Simulation summary

| Formula | Symmetry | Case | Functional | Remark | Result |
|---|---|---|---|---|---|
| pyrochlore lanthanum stannate | - | Cr_{Sn}, 1/8 substitution | r²SCAN | - | total magnetic moment per cell 2 μB; largest local magnetic moment (spin contribution) 1.846 μB |
| Ni₅Si | P6̄2m | Mn_{Ni} (next to 9 Ni and 3 Si), 1/30 substitution | HISS | doubtful | total magnetic moment per cell 21.72 μB |
| Ga₃In₂PSb₄ | Cm | neutral V_{Sb} (next to 3 Ga and 1 In), calculated in a cell of 30 atoms | vdW-DF-cx | doubtful: the moment doesn't fit the electron count, so bands are partly filled on this k-mesh | total magnetic moment per cell 0.556 μB; largest local magnetic moment (spin contribution) 0.067 μB |
| zinc-blende indium(III) arsenide | - | Mn_{In}, 6.25% Mn doping | HSE06 | doubtful: the k-mesh, or the interpolation on it, may be too coarse | total magnetic moment per cell 2 μB; largest local magnetic moment (spin contribution) 4.191 μB |
| Cd2HgS2Te | I-4m2 | P substituting for Te, 1 in 5 | r²SCAN | doubtful | total magnetic moment per cell 0.500 μB; largest local magnetic moment (spin contribution) 0.128 μB |
| In₂Sc₃Y₃N₈ | Pm | Hg_{In} (site 1 of 2), 1/4 substitution | r2SCAN+rVV10 | - | total magnetic moment per cell 0.964 μB; largest local magnetic moment (spin contribution) 0.156 μB |
| BSiPN₄ | R3 | neutral V_{B}, calculated in a cell of 56 atoms | PBEsol | doubtful: the moment doesn't fit the electron count, so bands are partly filled on this k-mesh | total magnetic moment per cell 2.834 μB; largest local magnetic moment (spin contribution) 0.370 μB |
| monoclinic magnesium tungsten oxide | - | Co_{W}, 25% Co doping | r²SCAN | - | total magnetic moment per cell 3 μB; largest local magnetic moment (spin contribution) 1.408 μB |
| AlRb₃F₆ | I4/m | neutral Cuᵢ, calculated in a cell of 30 atoms | LDA | doubtful: the moment doesn't fit the electron count, so bands are partly filled on this k-mesh | total magnetic moment per cell 0.778 μB; largest local magnetic moment (spin contribution) 0.519 μB |
| AlVZnO₄ | Imma | Ti_{V}, 1/4 substitution | HSE06 | - | total magnetic moment per cell 7 μB; largest local magnetic moment (spin contribution) 1.821 μB |
| VTaO₅ | Pmc2₁ | neutral Cuᵢ, calculated in a cell of 28 atoms | TM | - | total magnetic moment per cell 1 μB; largest local magnetic moment (spin contribution) 0.537 μB |
| TaGaBaO₅ | C2/c | Cd_{Ga}, 1/4 substitution | BEEF-vdW | - | total magnetic moment per cell 0.999 μB; largest local magnetic moment (spin contribution) 0.136 μB |
| Zn₂MgS₂Se | Cm | Ag_{Mg}, 1/6 substitution | PBEsol | doubtful | total magnetic moment per cell 0.259 μB; largest local magnetic moment (spin contribution) 0.043 μB |
| hexagonal GaYO₃ | P6₃cm | Zn_{Ga}, 1/6 substitution | LDA | - | total magnetic moment per cell 1 μB; largest local magnetic moment (spin contribution) 0.179 μB |
| Zr₂Hf₂S₇Se | P3m1 | neutral Hfᵢ, calculated in a cell of 48 atoms | r2SCAN+rVV10 | doubtful | total magnetic moment per cell 0.444 μB; largest local magnetic moment (spin contribution) 0.040 μB |
| CoCs₂SiO₄ | Cmc2₁ | B_{Si}, 1/4 substitution | PBEsol | - | total magnetic moment per cell 13 μB; largest local magnetic moment (spin contribution) 2.467 μB |
| titania-II | - | Cu_{Ti}, 6.25% Cu doping | LDA | - | total magnetic moment per cell 1 μB; largest local magnetic moment (spin contribution) 0.427 μB |
| VMoSe₄ | P6̄m2 | neutral Vac_{Mo}, calculated in a cell of 24 atoms | HSE06+D3(BJ)-ATM | - | total magnetic moment per cell 5.692 μB; largest local magnetic moment (spin contribution) 1.297 μB |
| AlGa₃P₂Sb₂ | Pm | neutral V_{Sb} (next to 1 Al and 3 Ga), calculated in a cell of 32 atoms | MVS | - | total magnetic moment per cell 0.996 μB; largest local magnetic moment (spin contribution) 0.224 μB |
| Tl₂SeI₄ | I4/mmm | neutral V_{I}, calculated in a cell of 28 atoms | PBEsol | - | total magnetic moment per cell 1 μB; largest local magnetic moment (spin contribution) 0.449 μB |
| In6AlP5Sb2 | R3m | neutral In vacancy (site 1 of 6), 42-atom cell | LDA | doubtful: the moment doesn't fit the electron count, so bands are partly filled on this k-mesh | total magnetic moment per cell 0.514 μB; largest local magnetic moment (spin contribution) 0.098 μB |
| w-BN | P63mc, hexagonal | Cu substituting for B, substituted fraction x = 1/24 | LDA+U | - | total magnetic moment per cell 2 μB; largest local magnetic moment (spin contribution) 0.648 μB |
| Sr₂OBr₂ | Ibam | N_{O}, 1/6 substitution | PBEsol | - | total magnetic moment per cell 1 μB; largest local magnetic moment (spin contribution) 0.769 μB |
| ReZnF₆ | R3̄ | O_{F}, 16.7% O doping | r²SCAN | - | total magnetic moment per cell 2 μB; largest local magnetic moment (spin contribution) 0.962 μB |